DFT results

HSE06 gives Sr3Sc2O6 (space group I4/mmm, No. 139) a formation energy per atom of -3.23 eV/atom.